Calculated properties

bare Mo(110), C atom (bonded to 3 H and C; C-C 1.52 Å) of intact adsorbed Hf(OEt)4, coverage 0.65 per nm² by RPBE ΔSCF on r2SCAN+rVV10 geometries (remark: not checked against measurements; a charge-transfer final state, so the main line may lie higher) => core-level C 1s binding-energy shift (relative to C bonded to 3 H and C in gaseous Hf(OEt)4, 1.52 Å from its heavy neighbour, after adding the adsorbate-free surface's work function) -1.01 eV
the gas-phase dissociative electron attachment e⁻ + AlMe2(OCH2CF3) → AlMe(OCH2CF3) + CH3⁻ by CCSD(T)//ωB97X-D3(BJ) (remark: not checked against measurements) => thermochemical threshold energy at 0 K 3.51 eV
beta-Ga2O3 (C2/m), Fe on Ga's site, charge -1, spin 2, on the Ga site with 6 O at a mean 2.00 Å, about Cs symmetry, nucleus: O with 2 Ga at 1.80 to 1.89 Å and 1 Fe at 2.08 Å, 2.08 Å from the atom with the most spin, mean of 2 alike by HSE06 hybrid DFT => isotropic ¹⁷O hyperfine coupling a -11.2 MHz, axial ¹⁷O hyperfine coupling b (A∥ = a + 2b) -1.73 MHz, quadrupole coupling eQVzz/h of ¹⁷O -4.51 MHz, field-gradient asymmetry η 0.74, net spin on the atom (in its Voronoi cell) 0.046 electrons, net s spin on the atom (in its PAW sphere) 0.005 electrons
TS for gas-phase activation of CH4 by Rh(CH2CHCH2)(CO)2 via oxidative addition to form RhH(CH2CHCH2)(CH3)(CO)2, singlet path by ωB97X-D3(BJ) => C-H distance (breaking bond) 1.58 Å, C-H Mayer bond order (breaking bond) 0.33, Rh-C distance (forming bond) 2.21 Å, Rh-C Mayer bond order (forming bond) 0.65, Rh-H distance (forming bond) 1.58 Å, Rh-H Mayer bond order (forming bond) 0.63
reaction IrCp(CO)2* → Ir(CO)2* + (Cp)* on Ir(111) precovered with 1.9 (Cp) per nm², 1.61 nm² cell by harmonic transition-state theory on r2SCAN+rVV10//rev-vdW-DF2 (remark: the same calculation in rev-vdW-DF2 missed its lab check on clean surfaces' barriers; the layer has a lower arrangement that the search missed; may be too fast, as any rise to the separated fragments isn't counted) => log10 of the reaction probability per collision from the gas (300 °C, if the layer doesn't block it) 0.0
clean Ni(111) single-crystal surface, ordered monolayer of the thiol C11H24S (R-SH → RS* + ½ H2, R = undecyl), 5.5 molecules per nm², 2 per cell by rev-vdW-DF2 (remark: not checked against measurements; uncertain by about 0.2 μB) => change in the ferromagnetic slab's spin moment on coating -0.3 μB per molecule
fivefold site on the (01-12) surface of GaF3, ligand transfer F* + AlH(CH3)2 → H* + AlF(CH3)2, which hands H to a top Ga atom (originally bonded to 5 F), 2.01 nm² cell by HSE06-D3(BJ)//r2SCAN+rVV10 (remark: not checked against measurements) => adsorption energy before reaction (negative if bound) -2.73 eV, reaction energy (from the separated reactants to the separated products) -0.69 eV, reaction energy (from the separated reactants to the adsorbed products, before desorption) -2.97 eV, desorption energy of the gaseous product 2.29 eV
β-Si3N4(0001) terminated with 6.0 NH2 and 6.0 NH groups per nm², reaction N-SiH3* + N2H4 → N-SiH2(NHNH2)* + H2 (co-reactant's ligand exchange; following N-H* + SiH3(NiPr2) → N-SiH3* + HNiPr2; the grafted Si is bonded to one NH of the surface), 1.50 nm² cell by r2SCAN+rVV10 (remark: the saddle covers only a later part of the step) => zero-point correction to the activation barrier (from the adsorbed state) -0.09 eV, zero-point correction to the transition-state energy (relative to the separated reactants) -0.05 eV
4H-SiC (P63mc, No. 186), Rh_i, 4H polytype, charge +2, spin 1/2, about Cs symmetry, nucleus: Si with 4 C at 1.85 to 1.94 Å, 2.65 Å from the atom with the most spin by r2SCAN on HSE06 geometries (remark: the isotropic part lacks core polarization) => isotropic ²⁹Si hyperfine coupling a -19.8 MHz, axial ²⁹Si hyperfine coupling b (A∥ = a + 2b) -1.58 MHz
an O vacancy with added N near the interface of SiO2 on Si(001) (model 3), 5.6 Å into the amorphous SiO2 from interface 1 by HSE06 hybrid DFT (remark: one site in one model; not checked against measurements) => binding energy (positive if bound) relative to a free N atom (charge 0 before and after) 5.53 eV, binding energy (positive if bound) relative to a free N atom (Fermi level at the VBM of Si) 5.73 eV, binding energy (positive if bound) relative to a free N atom (Fermi level at mid-gap of Si) 6.29 eV, binding energy (positive if bound) relative to a free N atom (Fermi level at the CBM of Si) 6.85 eV
clean C54-TiSi2(001) slab, surface Ti atom (bonded to 8 Si, and to O of the adsorbate; 0.1 Å above the adsorbate-free surface's top heavy atom) beside reacted SiMe3(OMe) (split into C3H9Si (on Si and Ti) and CH3O (on Ti)), coverage 0.64 per nm² by r2SCAN ΔSCF on r2SCAN+rVV10 geometries (remark: its lab check passed, but had no case like this; the thin slab distorts; the surface is metastable, as it has a lower form; other products may be lower) => core-level Ti 2p3/2 binding-energy shift (relative to the substrate's own line) 1.03 eV, initial-state part of the Ti 2p3/2 shift (relative to the substrate's own line) 1.18 eV, final-state (screening) part of the Ti 2p3/2 shift (relative to the substrate's own line) -0.15 eV
NH/TiN(111) (1 ML, bulk-continuation N sites), C atom (in C4H10AlO; bonded to 3 H and Al) of the adsorbed product of the step N-H* + AlMe2(OiPr) → N-AlMe(OiPr)* + CH4, coverage 1.08 per nm² by RPBE ΔSCF on r2SCAN+rVV10 geometries (remark: its lab check passed, but had no case like this; an idealized termination; the product may have lower forms; the hole is probably overscreened in this small cell) => core-level C 1s binding energy (from the Fermi level, calibrated to one measured line) 284.19 eV
InGaZnO4 with an amorphous structure, O atom (bonded to 3 In and 1 Zn; 3.48 Å from the defect) at an O vacancy with one H 3.5 Å away (charge -1; as H on metal; the missing O was bonded to 3 In and 1 Ga; the metals nearest to the vacant site are In at 1.6 Å, In at 1.8 Å, In at 2.2 Å, Zn at 3.5 Å and Ga at 3.6 Å) by r2SCAN meta-GGA (remark: such values missed their lab check; a learned potential made the glass; metals trap two of the electrons, and in HSE06 such forms are almost never as stable as charge +1) => quadrupole coupling C_Q of ¹⁷O 1.89 MHz, field-gradient asymmetry η 0.77
AlHCl2 on the Al-terminated (10-11) surface of Ni2Al3 by RPBE//rev-vdW-DF2 (remark: the same calculation in rev-vdW-DF2 missed its lab check on binding energies) => harmonic free energy of adsorption at 10 Pa (200 °C) -0.40 eV, harmonic free energy of adsorption at 10 Pa (300 °C) -0.14 eV, harmonic free energy of adsorption at 10 Pa (400 °C) 0.11 eV
h-BN-like AlN with 6.25% Si and 2.08% compensating vacancies on the cation sublattice, constrained to be planar, clamped to the wurtzite phase's (0001) plane at +2% biaxial strain, one quasi-random Al44Si3N48 cell by r2SCAN+rVV10 => effective coordination number of Al 4.0, mean bond length of Al 1.871 Å, effective coordination number of Si 3.7, mean bond length of Si 1.750 Å, effective coordination number of N 3.9, mean bond length of N 1.861 Å
slab model of the orthorhombic Pca21 HfO2 (111) surface (free-standing, 6 cation layers), polar axis c, 1×2 cell, with 2 × (OH⁻ added on the positive face and H⁺ added on the negative face), doped with 2 Y for Hf and 1 O vacancy per 90 Å² cell, dopants in the outermost cation layer at the polarization's positive face by r2SCAN+rVV10 (remark: this method missed its lab check) => segregation energy from the film's middle (negative if favorable) -1.748 eV per Y
gaseous AlH2(NEt2), name: (diethylamido)dihydridoaluminium by binary-encounter-Bethe (BEB) theory on G0W0 levels//ωB97X-D3(BJ) (remark: not checked against measurements) => total electron-impact ionization cross section at 10 eV 0.216 Å², total electron-impact ionization cross section at 12 eV 0.740 Å², total electron-impact ionization cross section at 15 eV 2.70 Å², total electron-impact ionization cross section at 20 eV 7.01 Å², total electron-impact ionization cross section at 30 eV 13.0 Å², total electron-impact ionization cross section at 50 eV 17.5 Å²
amorphous ternary oxide containing indium and gallium in a mole ratio of 1 to 5, In atom (bonded to 5 O at 2.07 to 2.16 Å), defect-free, quenched sample 8 by LAK on r2SCAN geometries (remark: such values missed their lab check, which had only other elements; a learned potential made the glass) => quadrupole coupling C_Q of ¹¹⁵In 201 MHz
hydroxylated MgO(111) surface with 13.1 bridging OH groups per nm², F atom (bonded to 3 Mg of the surface; accepting an H bond from O) of reacted CF2 (split into CHFO (with OH from the slab, with no bond to the surface) and F (on Mg)), coverage 1.09 per nm² by HSE06 ΔSCF on r2SCAN+rVV10 geometries (remark: not checked against measurements; other products may be lower) => core-level F 1s binding-energy shift (relative to F bonded to C in gaseous CF2) -6.93 eV
V_O containing one H in amorphous In_3Hf_1Zn_2O_x, charge +1, with H bonded to Zn at 1.91 Å, In at 2.09 Å, In at 2.17 Å, and 2.66 Å from the nearest O by r2SCAN meta-GGA (remark: a learned potential made the glass; this method's wavenumbers just missed their lab check) => highest harmonic wavenumber of H 1037 cm-1, Bader charge of H -0.52 e
ZrHfO4 (Pc, No. 7), Pt_Hf, polar orthorhombic phase, Hf and Zr in alternate (001) planes, charge -3, spin 1/2, about C1 symmetry, nucleus: Hf with 7 O at 1.99 to 2.29 Å, 3.21 Å from the atom with the most spin by HSE06 hybrid DFT (remark: this charge is never the stable one) => net spin on the atom (in its Voronoi cell) -0.005 electrons, net d spin on the atom (in its PAW sphere) -0.005 electrons
amorphous mixed oxide of indium, gallium and zinc in the atomic proportions 3:2:1, O atom (bonded to 3 In and 1 Ga; 3.21 Å from the defect) at an O vacancy (charge 0; the missing O was bonded to 1 In, 1 Ga and 1 Zn; nearest metals Zn at 1.6 Å, Ga at 1.6 Å, In at 2.2 Å, Ga at 3.2 Å and Ga at 3.7 Å) by LAK on r2SCAN geometries (remark: such values missed their lab check; a learned potential made the glass; the sign means little, as η is near 1) => quadrupole coupling C_Q of ¹⁷O -2.63 MHz
unpassivated Cu(111) surface, reaction AlCl3 → AlCl2* + Cl* (dissociative adsorption), 0.88 nm² cell by rev-vdW-DF2//r2SCAN+rVV10 (remark: r2SCAN+rVV10 missed its lab check on barriers; the saddle covers only part of the step) => activation barrier (from the adsorbed state) 0.20 eV, transition-state energy (relative to the separated reactants) -1.03 eV, reverse barrier 0.08 eV
amorphous-phase Al2SiO5, reaction Al-O + H2 → Al-H + H-O of one molecule with one Al-O bond, at one 1.76 Å bond picked as typical, with the attacked Al bonded to 4 O, and the leaving O to 3 Al at angles of 114° and 128° to the bond by rev-vdW-DF2 on r2SCAN+rVV10 geometries (remark: not checked against measurements; a learned potential made the glass; the search is unsure in glasses with a metal) => energy of the molecule beside the bond before it reacts (relative to the free gas and the empty glass) 0.05 eV